crystal  symmetry  functional  wavenumber of the lowest-lying optical phonon at the Brillouin zone centre (negative if imaginary) [cm⁻¹]
AuBiSn2  P2_1/m  PET-OMat-S (machine-learned potential)  12.37